{"formula": "orthorhombic Mg-Ag-Cu compound Mg2Ag5Cu", "sg": "Pbam", "case": "Au substituting for Mg, 1 out of 8", "xc": "MACE-MPA-0 (machine-learned potential)", "substitution energy E_sub [eV]": 0.4}
{"formula": "rhombohedral Ti-Mo compound Ti3Mo2", "sg": "R-3m", "case": "(0001) surface plane, 4.6-Å-thick slab", "xc": "N12", "work function Φ [eV]": 3.4}
{"formula": "rhombohedral Y2NO", "sg": "R-3m", "case": "As substituting for N, 1 out of 7", "xc": "LDA", "density of states within about 0.4 eV of the Fermi energy [states/eV per atom]": 0.260}
{"formula": "wurtzite gallium phosphide", "sg": "P6_3mc", "case": "Bi substituting for Ga, 6.25% Bi substitution", "xc": "HSE06", "a-axis lattice constant [angstrom]": 3.903, "lattice constant c [angstrom]": 6.395, "mean dopant–neighbour distance over the 4 closest atoms [angstrom]": 2.717, "relative change in mean atomic volume [%]": 3.163}
{"formula": "TaNbCAs", "sg": "P-3m1", "xc": "HSE06", "density of states within about 0.4 eV of the Fermi energy [states/eV per atom]": 0.267}
{"formula": "hexagonal Hf-Cr-Pb compound Hf6CrPb2", "sg": "P-62m", "xc": "r2SCAN", "V/N [Å^3/atom]": 21}
{"formula": "orthorhombic zinc selenide (ZnSe)", "sg": "Pmmn", "case": "(100) surface plane, 8.0-Å-thick slab", "xc": "SCAN+rVV10", "EA [eV]": 3.9, "measured": "ZnSe (F-43m): electron affinity = 4.06 eV"}
{"formula": "tetragonal Sc-Ru-Fe compound Sc4Ru3Fe", "sg": "I4/mmm", "xc": "PBEsol", "magnetization M [μ_B/atom]": 0.2}
{"formula": "triclinic barium selenide (Ba2Se3)", "sg": "P-1", "case": "(010) surface plane, 4.9-Å-thick slab", "xc": "HSE06", "γ_surf [J m-2]": 0.5}
{"formula": "monoclinic calcium iron nitride (Ca2FeN2)", "sg": "C2/m", "case": "P substituting for N (next to 2 Fe), 1 out of 12", "xc": "r2SCAN", "remark": "not the ground state; doubtful: the run may have ended in a false, metastable or unconverged electronic or spin state", "a-axis lattice constant [angstrom]": 10.99, "lattice parameter b [angstrom]": 4.974, "lattice constant c [angstrom]": 7.022, "mean dopant–neighbour distance over the 2 closest atoms [angstrom]": 2.135, "relative change in mean atomic volume [%]": 5.449}
{"formula": "trigonal Zr3IrRhAuZn3", "sg": "P3", "case": "Cd substituting for Zn, 1 out of 9", "xc": "PBEsol", "density of states within about 0.4 eV of the Fermi energy [states/eV per atom]": 0.599}
{"formula": "Nb3B2", "sg": "P4/mbm", "case": "(101) surface, 8.7 Å film", "xc": "r2SCAN", "density of states within about 0.2 eV of the Fermi energy [states/eV per atom]": 0.537}